Simulation summary

When a (1 1 0)-oriented surface of CuSnSb in F-43m (11.4 Å film) is calculated with DFT (r2SCAN), the surface energy σ is 0.4 J/m2. We ran DFT (PBEsol) on a (0 1 0)-oriented surface of Sc5ZrSb6 in C2/m (6.1 Å film) and found that its electronic density of states near the Fermi level (within about 0.2 eV) is 0.630 states/eV per atom. When arsenic at the tin position (5-fold site) in Ba3Au8Sn3 in P-1 (1 in 6) is calculated with hybrid DFT (HSE06), the electronic density of states near the Fermi level (within about 0.4 eV) is 0.348 states/eV per atom. We ran MACE-MPA-0 (machine-learned potential) on CuHg2AlSe4 in I-4 and found that its arithmetic mean of the Voigt and Reuss shear moduli is 17.35 GPa, its Young's modulus (Voigt–Reuss–Hill average) is 46.52 GPa, its C11 is 64.14 GPa, its C12 is 43.20 GPa, its C13 is 42.21 GPa and its C33 is 55.36 GPa. We ran PET-MAD-S 1.6 (machine-learned potential) on a neutral C vacancy (site 1 of 2) in Ti8C3N2 in C2/m (26-atom cell, from the pure elements) and found that its E_form is 2.6 eV. We ran hybrid DFT (HSE06) on yttrium at the hafnium position (site 1 of 2) in BaSr2Hf3O9 in P4/mmm (1 in 6) (remark: doubtful) and found that its net μ_spin per cell is 0.500 μB and its largest local spin magnetic moment μ_spin is 0.095 μB. We ran WC on a neutral missing potassium atom in KCuH2 in I-42d (32-atom cell, from the pure elements) (remark: doubtful: it includes the strain energy of another functional's geometry) and found that its E_form is 1.3 eV. When palladium at the nickel position in L12 trinickel silicide (1 in 24) is calculated with SOGGA, the electronic density of states near the Fermi level (within about 0.4 eV) is 0.640 states/eV per atom. We ran r2SCAN+SOC on Cl substituting for S (site 1 of 2) in Nb2S in C2/m (1 in 12) and found that its electronic density of states near the Fermi level (within about 0.4 eV) is 0.543 states/eV per atom. When a neutral missing calcium atom in CaCuBi in P31m (27-atom cell, from the pure elements) is calculated with DFT (r2SCAN), the E_form is 2.4 eV. We ran DFT (r2SCAN) on CaMg2P2O8 in P-3 and found that its E_f is -2.9 eV/atom. We ran DFT (r2SCAN) on ZrW13B14 in C2 and found that its electronic density of states near the Fermi level (within about 0.4 eV) is 0.350 states/eV per atom. We ran hybrid DFT (HSE06) on Sn substituting for Fe in LiFeW2O8 in C2/c (1 in 4) (remark: not the ground state; doubtful: it includes the strain energy of another functional's geometry) and found that its ΔE_sub is 0.8 eV. We ran MS1 on a (11-20) film of RuAgCu2 (about 8 Å thick) (remark: doubtful) and found that its largest local spin magnetic moment μ_spin is 0.828 μB. When the (010) surface of Al4PAsSb2 in Cm (4.1 Å film) is calculated with HSEsol, the electron affinity (EA) is 3.6 eV. When UNi4In in F-43m is calculated with HSEsol, the electronic density of states near the Fermi level (within about 0.4 eV) is 0.587 states/eV per atom.